{"formula": "Mg2Sc3Ni2", "case": "(110) film, about 11 Å thick (on the ordered crystal's own axes)", "xc": "DFT-r2SCAN", "net magnetic moment μ [μB/atom]": 0.12}
{"formula": "cubic ordered Ta₀.₇₅Nb₀.₂₅Co₃", "sg": "Im3̄m", "xc": "MACE-MPA-0 (machine-learned potential)", "polycrystalline shear modulus in the Voigt-Reuss-Hill approximation [GPa]": 115.7, "Hill-averaged Young's modulus [GPa]": 299.1, "largest normal-mode wavenumber at the simulation cell's Brillouin-zone center [1/cm]": 259.9, "mixing energy relative to TaCo₃ and NbCo₃ in the Pm3̄m structure [meV atom⁻¹]": -1.900, "Hill-averaged Poisson ratio": 0.292, "isotropic aggregate V_P [km/s]": 5.869}
{"formula": "orthorhombic Rb₂PdP₂", "sg": "Cmcm", "case": "neutral P self-interstitial, 30-atom supercell, referenced to the pure elements", "xc": "SCAN+rVV10", "remark": "doubtful: it includes the strain energy of another functional's geometry", "E_form [eV]": 0.29}
{"formula": "monoclinic InAl₅P₂Sb₄", "sg": "Cm", "case": "Ga-on-Al substitution (site 2 of 5), 10% Ga substitution", "xc": "DFT-HSE06", "theoretical largest energy gap near the Fermi level [eV]": 0.736, "theoretical gap between the highest occupied and lowest unoccupied levels [eV]": 0.736}
{"formula": "cubic Ni₂B (dinickel boride)", "sg": "Fm3̄m", "case": "(311)-oriented surface, film thickness 8.7 Å", "xc": "DFT (LDA)", "remark": "doubtful: it includes the strain energy of another functional's geometry", "surface energy [J/m²]": 2.97}
{"formula": "orthorhombic Sr₂Pd₃InGe₄", "sg": "C222", "case": "Al-on-Ge substitution (site 2 of 3), 1 out of 12", "xc": "r²SCAN+SOC", "remark": "doubtful: it includes the strain energy of another functional's geometry", "energy of substitution [eV]": -0.42}
{"formula": "tetragonal ordered Ga₀.₇₅Al₀.₂₅Sb", "sg": "P4̄m2", "case": "Cd-on-Ga substitution (site 1 of 2), 1 out of 12", "xc": "DFT-HSE06", "energy of substitution [eV]": 0.92}
{"formula": "orthorhombic Hf₂ZrTiIr₈Zn₄", "sg": "Imm2", "xc": "DFT-r2SCAN", "crystal density [g cm⁻³]": 15.66, "⟨d_NN⟩ [Å]": 2.685, "unit-cell parameter a [Å]": 6.107, "lattice constant b [Å]": 6.156, "c-axis lattice parameter [Å]": 12.95, "mean Ti–neighbor distance (8 nearest neighbors) [Å]": 2.678}
{"formula": "AsSe2", "sg": "C2", "case": "sheet, 1 layer", "xc": "r²SCAN+D3(BJ)", "cleavage energy [J/m²]": 0.30}
{"formula": "triclinic Cu₃Ag₃O₂", "sg": "P1", "xc": "MACE-MPA-0 (machine-learned potential)", "bulk modulus B [GPa]": 102}
{"formula": "cubic ZrCd₃(111)", "sg": "Pm3̄m", "case": "film thickness 12.5 Å", "xc": "DFT-r2SCAN", "density of electronic states g(E) within roughly 0.2 eV on either side of the Fermi level [states/eV per atom]": 0.804}
{"formula": "orthorhombic Sr₂SnP₂", "sg": "Cmc2₁", "xc": "DFT-HSE06", "volume [Å3/atom]": 27.6}